First-principles data

Ni₉PdSb₂ (P4/mmm, no. 123) by DFT-r2SCAN → calculated band gap with spin-orbit coupling 0.00 eV
NiPt₂Te₄ (C2/m, no. 12) by DFT-HSE06 → calculated band gap with spin-orbit coupling 0.00 eV
Mn₆Rh₅Pt (Immm, no. 71) by DFT-r2SCAN → calculated band gap with spin-orbit coupling 0.00 eV
CuAl2-type Ta2Ni (I4/mcm) by DFT-r2SCAN → calculated band gap with spin-orbit coupling 0.00 eV; vs observed: band gap 0 eV (C16, a metal, no gap)
Y₂NiPt₄Ga₃ (P-4m2, no. 115) by DFT-r2SCAN → calculated band gap with spin-orbit coupling 0.00 eV
TaIr4Al3 (P4/mmm) by DFT-r2SCAN → calculated band gap with spin-orbit coupling 0.00 eV
Au₃In₂Bi (Cmcm, no. 63) by DFT-HSE06 → calculated band gap with spin-orbit coupling 0.00 eV
K2Cu2CrTe4 (C2/m) by r2SCAN+rVV10 → calculated band gap with spin-orbit coupling 0.00 eV
Pt₉AuGa₂ (P4/mmm, no. 123) by DFT-r2SCAN → calculated band gap with spin-orbit coupling 0.00 eV
Ca₂Au₄Zn₃In (P-4m2, no. 115) by DFT-r2SCAN → calculated band gap with spin-orbit coupling 0.00 eV
MgPtAl₅ (P4/mmm, no. 123) by DFT-r2SCAN → calculated band gap with spin-orbit coupling 0.00 eV
MnCu3Au3 (P63/m) by DFT-r2SCAN → calculated band gap with spin-orbit coupling 0.00 eV
La₄SbTe₂S (P2/m, no. 10) by r2SCAN+rVV10 → calculated band gap with spin-orbit coupling 0.00 eV
BaTiPt (P4/nmm) by DFT-r2SCAN → calculated band gap with spin-orbit coupling 0.00 eV
BaPt₂Ge₂ (C2/c, no. 15) by DFT-r2SCAN → calculated band gap with spin-orbit coupling 0.00 eV
FePdSb4 (P2/m) by DFT-r2SCAN → calculated band gap with spin-orbit coupling 0.00 eV